Calculated properties

r2SCAN molecular dynamics run on initially clean Al(110) surface with F at a coverage of 2.2 × 10¹⁴ cm⁻², recoil ejection of F from the surface, kick along the outward normal to the F atom, which has 1 F-Al bond to the surface and is outermost, 0.90 nm² cell at 0 K, one trajectory after a recoil of 7.01 eV finished: greatest force pulling the F back = 3.67 eV/Å, rise of the F at the greatest force = 0.36 Å, angle of its flight from the normal (as the F comes clear) = 0 degrees, kinetic energy of its lateral motion (as the F comes clear) = 0.00 eV, kinetic energy of the slab (as the F comes clear) = 0.16 eV, largest displacement in the slab (as the F comes clear) = 0.78 Å